Calculated properties

rhombohedral barium metatitanate, Ca incorporated on the Ti sublattice, with the pure elements as reservoirs
functional: r2SCAN with HSE06 band edges
remark: not checked against measurements
defect formation energy E^f for a mid-gap Fermi level: 3.47 eV
energetically most favorable charge state, Fermi level halfway between VBM and CBM: -2 e

ordered In₀.₅Al₀.₅P in No. 115, Sn incorporated on the In sublattice, with the pure elements as reservoirs
functional: rev-vdW-DF2 with HSE06 band edges
remark: not checked against measurements
defect formation energy E^f for a mid-gap Fermi level: 0.60 eV
energetically most favorable charge state, Fermi level halfway between VBM and CBM: 1 e